DFT results

formula; symmetry; system; method; remark; result
theta-alumina; -; Hf–H defect pair (Hf(Al)–H(i)), in its lowest form at each charge; HSE06 hybrid DFT; not checked against measurements; "algebraically smallest eigenvalue of P_ij, the elastic dipole tensor, in the 0 charge state (positive if the crystal expands) 13.2 eV; P_2 (q = 0), elastic dipole tensor eigenvalue with P_1 ≤ P_2 ≤ P_3 (positive for expansion) 19.0 eV; elastic dipole tensor, max. principal value (q = 0, > 0 for expansion) 19.9 eV"
gas-phase dissociation InMe2(iPr-amd)⁻ (rearranged) → InMe(iPr-amd)⁻ + CH3; -; iPr-amd: N,N'-diisopropylacetamidinato; ωB97M-V//ωB97X-D3(BJ); "not checked against measurements; the ion is at best metastable"; D(0 K) 1.42 eV
reaction AlH(Cp)* → Al(Cp)* + H* on Al/Co-terminated CoAl(110); -; -; harmonic transition-state theory on optB88-vdW//rev-vdW-DF2; "the same calculation in rev-vdW-DF2 missed its lab check on barriers; an adsorbate's ring lies on the surface, and has nearly left its metal"; "log10 of the rate constant of the forward reaction in s⁻¹ at 200 °C 12.8; log10 of the rate constant of the forward reaction in s⁻¹ at 300 °C 12.8; log10 of the rate constant of the forward reaction in s⁻¹ at 400 °C 12.9"
monoclinic hafnium oxide; P2_1/c; substitutional Pb on the Hf site (Pb(Hf)), charge +1, spin 1/2, about C1 symmetry, nucleus: O with 3 Hf at 2.05 to 2.13 Å, 2.66 Å from the atom with the most spin; PBEsol on HSE06 geometries; the sign means little, as η is near 1; quadrupolar coupling constant χ of oxygen-17 0.77 MHz
indium zinc oxide (amorphous, 5 In per 1 Zn); -; "O atom (of a hydroxyl; neighbours Zn at 2.09 Å (which has 4 O), In at 2.19 Å (5 O), In at 2.28 Å (5 O); H at 1.016 Å; 1.02 Å from the defect) at interstitial H (charge -1; as a hydroxyl; nearest metals Zn at 2.5 Å, In at 2.7 Å, In at 2.9 Å, In at 2.9 Å and In at 3.1 Å)"; LAK ΔSCF on r2SCAN geometries; "a learned potential made the glass; it may ionize in a larger cell; metals trap two of the electrons, and in HSE06 such forms are almost never as stable as charge +1; includes a lasting rearrangement of the glass; without the cell's charged background, about 0.2 eV higher per unit of positive charge"; E_B(O 1s) − ⟨E_B(O 1s, defect-free film)⟩ 1.04 eV
silicon; -; Pt–Se defect pair (Pt(Si)–Se(Si)), charge 0, spin 1, about C3v symmetry, nucleus: Se with 3 Si at 2.42 Å and 1 Pt at 2.50 Å, part of the defect, 2.5 Å from the atom with the most spin; r2SCAN on HSE06 geometries; "the ground state is unsure; sensitive to the k-mesh"; spin density integrated over the atom's Voronoi cell 0.030 electrons
α-quartz SiO2(0001) with 9.7 geminal silanols per nm²; -; "C atom (in a molecule with no bond to the surface; bonded to H, O and 2 C) of intact adsorbed iPrOH, coverage 0.70 per nm²"; r2SCAN ΔSCF on r2SCAN+rVV10 geometries; its lab check passed, but had no case like this; C 1s binding energy (referenced to the vacuum level of the adsorbate-free surface, calibrated to one measured line) 292.05 eV
diamond-cubic Ge; Fd-3m; P on Ge's site next to Sn on Ge's site, at the measured lattice, charge +1, C3v symmetry; HSE06 hybrid DFT; -; P–Ge separation averaged over 3 neighbours of the defect's phosphorus atom (64-site supercell, single-k-point sampling) 2.404 Å
monoclinic (P21/c) Hf0.5Zr0.5O2 with Sc on 9.38% of the cation sites and V on 9.38% of the cation sites; -; stress-free, one quasi-random Hf13Zr13Sc3V3O64 cell; r2SCAN+rVV10; -; "average Bader charge of Sc 2.12 e; average Bader charge of Hf 2.72 e; average Bader charge of Zr 2.68 e; average Bader charge of V 2.37 e; average Bader charge of O -1.31 e"
the reaction CH3CH(CH3)NC(CH3)NC(CH3)CH3* → CH3CH(CH3)NC(CH3)N* + CH3CCH3* on Al/Cu-terminated θ-CuAl2(101); -; -; r2SCAN+rVV10//rev-vdW-DF2; the same calculation in rev-vdW-DF2 missed its lab check; "activation energy from the adsorbed reactant 0.88 eV; apparent activation barrier, referenced to the gas-phase reactant -1.69 eV"
bare Cu(100); -; "C atom (in C5H5Mg; bonded to H, 2 C and Mg; one of 5 alike) of reacted MgCp2 (split into C5H5Mg (on Cu) and C5H5 (on Cu)), coverage 0.99 per nm²"; RPBE ΔSCF on r2SCAN+rVV10 geometries; "its lab check passed, but had no case like this; other products may be lower; a charge-transfer final state, so the main line may lie higher"; BE(C 1s) relative to the Fermi edge with single-line experimental calibration 284.47 eV
amorphous indium gallium zinc oxide with an atomic ratio of In:Ga:Zn = 4:1:1; -; "O atom (bonded to 3 In; 2.88 Å from the defect) at interstitial H (charge -1; as H on metal; nearest metals In at 1.8 Å, In at 3.1 Å, In at 3.4 Å, In at 3.5 Å and In at 3.5 Å)"; r2SCAN meta-GGA; "such values missed their lab check; a learned potential made the glass; usually not the lowest form at this charge"; "oxygen-17 quadrupolar coupling C_Q 5.13 MHz; quadrupole asymmetry parameter η 0.51"
ferroelectric strontium bismuth tantalate; -; substitutional Ir on the Ta site (Ir(Ta)), with the pure elements as reservoirs; rev-vdW-DF2 with HSE06 band edges; not checked against measurements; "energy of defect formation with the Fermi level at the gap centre 8.36 eV; ground-state defect charge for E_F − E_V = E_g/2 0.00 e"
the reaction CH3CCHCCH2* → CH3CCHCCH* + H* on Al-terminated NiAl(100); -; -; optB88-vdW//rev-vdW-DF2; the same calculation in rev-vdW-DF2 missed its lab check; activation energy from the adsorbed reactant 1.06 eV
clean MgO(100) slab; -; "Al atom (in C2H6Al; bonded to 2 C, and to 2 O and 2 Mg of the surface) of the adsorbed product of the step AlMe3 → AlMe2* + Me*, coverage 0.71 per nm²"; PBEsol ΔSCF on r2SCAN+rVV10 geometries; "its lab check passed, but had no case like this; its calibration, in a metal, may not carry over; the product may have lower forms"; Al 2p3/2 binding energy (referenced to the vacuum level of the adsorbate-free surface, calibrated to one measured line) 77.34 eV
the gas-phase silylation MnCp2 + SiH4 → Mn(SiH3)Cp + CpH; -; -; transition-state theory with Eckart tunneling on PBE0-D3(BJ)//ωB97X-D3(BJ); "not checked against measurements; a ground state's spin is unsure"; "log10 of the bimolecular rate constant in cm³/(molecule·s) at 100 °C (high-pressure limit) -27.8; log10 of the bimolecular rate constant in cm³/(molecule·s) at 200 °C (high-pressure limit) -24.5; log10 of the bimolecular rate constant in cm³/(molecule·s) at 300 °C (high-pressure limit) -22.4; log10 of the bimolecular rate constant in cm³/(molecule·s) at 400 °C (high-pressure limit) -20.8"
reaction ScCp2Cl* → ScCpCl* + (Cp)* on Al/Sc-terminated Al3Sc(111) precovered with 2.5 (Cp) per nm²; -; 2.03 nm² cell; rev-vdW-DF2; "this method missed its lab check on clean surfaces' barriers; an adsorbed state may be short-lived; the path may rise further; a lower path may have been missed; only an estimate, as no saddle converged; DFT didn't follow the whole path"; activation energy from the adsorbed reactant 1.34 eV
aqueous oxidation of the Ge-Ge bond of GeH3-GeH3 (a cluster model of germanium) by ClO⁻; -; 3 further explicit waters, etchant at 1 mol/L, one-step oxidation; ωB97M-V/C-PCM//B3LYP-D4; "this method missed its lab check; the change with temperature is unreliable; only the oxidant's O transfer was searched, and its Cl transfer may be much faster; ωB97M-V's barriers for Ge and SiGe are far above those from measured etch rates"; base-10 logarithm of the per-bond Eyring rate in s⁻¹ at 80 °C and an etchant concentration of 1 mol L⁻¹ -6.7
Ga on Si's site near the interface of Si3N4 on the polar faces of GaN; -; 5.6 Å into the amorphous Si3N4 from interface 1, the Ga face, (0001), of GaN against Si3N4, at a site bonded to 4 N; HSE06 hybrid DFT; "one site in one model; a metastable level; includes a wider rearrangement of the stack; involves a charge at which the stack's own anions bond to each other; its depth differs with its charge; this method missed its lab check; includes rebonding"; configuration coordinate displacement ΔQ for the +1/0 transition 24.5 amu^½ Å
monoclinic zirconia; P2_1/c; Si–Si defect pair (Si(Zr)–Si(Zr)), charge -1, spin 1/2, about C1 symmetry, nucleus: O with 1 Si at 1.81 Å and 3 Zr at 2.19 to 2.29 Å, 2.21 Å from the atom with the most spin; HSE06 hybrid DFT; this charge is never the stable one; "isotropic part of the ¹⁷O hyperfine tensor -3.88 MHz; ¹⁷O dipolar hyperfine coupling T (A∥ = a_iso + 2T) -2.84 MHz; quadrupolar coupling constant χ of oxygen-17 -2.66 MHz; η 0.22; spin density integrated over the atom's Voronoi cell 0.061 electrons; net p-electron spin within the atom's projector augmented-wave sphere 0.001 electrons"
Mo2C; Pbcn; Na migration by the vacancy mechanism, on Mo's site, paired with a vacancy of Mo, axes a < c < b; r2SCAN meta-GGA; "not checked against measurements; activation energies built on it missed their lab check"; "migration energy along [20-1] 3.44 eV; upper bound on the migration barrier for three-dimensional diffusion 3.46 eV; maximum saddle-point energy of the dopant-moving jumps, with the lowest dopant–vacancy pair as zero 3.34 eV"
C diffusion along the Σ9 (221)[1-10] symmetric tilt grain boundary in fcc Au; -; -; RPBE; the same calculation in r2SCAN missed its lab check; segregation energy, E_seg, with respect to the most stable bulk site in Au (negative for attraction) -0.50 eV
indium gallium oxide (amorphous, 1 In per 5 Ga); -; "Ga atom (bonded to 5 O; to 4 O without the defect; 2.23 Å from the defect) at interstitial H (charge -1; as a hydroxyl; nearest metals Ga at 2.2 Å, Ga at 2.3 Å, Ga at 2.3 Å, Ga at 2.6 Å and Ga at 2.7 Å)"; HSE06 on r2SCAN geometries; "such values missed their lab check; a learned potential made the glass; metals trap two of the electrons, and in HSE06 such forms are almost never as stable as charge +1; includes a lasting rearrangement of the glass"; C_Q (e²qQ/h) of ⁷¹Ga -26.5 MHz
Si0.5Ge0.5(100)-(2×1), with one H on each dimer atom; -; etch step H2O2(g) → H2O (near the surface, with no covalent bond to it) + O (on a further Si and a further Si), with the surface's Si-Si parted (the first reaction of H2O2 near the Si-Ge back bond of (*Ge)2(*GeH)SiH), near the site: one Ge that starts bonded to Si at 2.39, Si at 2.40, Si at 2.44 and Ge at 2.45 Å, 1.22 nm² cell; r2SCAN+rVV10; "this method missed its lab check on barriers; another bond may react more easily; one random arrangement of the alloy"; "E(TS) − E(adsorbed reactants) 0.70 eV; barrier height relative to the separated reactants 0.39 eV; E_a (reverse) 5.40 eV; overall E_a (max. rise from any state to a later state) 0.70 eV"